First-principles data

crystal	symmetry	case	theory	Bader effective charge of an individual Y atom at a distance of 4.3 Å from the defect center [e]	Bader effective charge of an individual O atom at a distance of 4.7 Å from the defect center [e]	mean Bader charge on 2 O atoms at 4.9 Å from the defect centre [e]
cubic yttrium sesquioxide	Ia-3	nearest-neighbor Oᵢ–Oᵢ pair, in the q = -2 charge state	r²SCAN	2.21	-1.44	-1.44